Calculated properties

* Ta-substituted R3m InGaZnO₄ (Zn-site fraction 6.25%, dopant density 7.7×10²⁰ cm⁻³), crystal with Ga and Zn in separate layers, periodic array of neutral dopants, at the undoped r2SCAN lattice, site symmetry m: r2SCAN (remark: not checked against measurements) lattice strain along c if the cell were freed 0.942 %, lattice strain perpendicular to c if the cell were freed 0.317 %, linear lattice strain per dopant density 6.85 Å³, calculated change in the band gap from the dopants' lattice strain alone -0.071 eV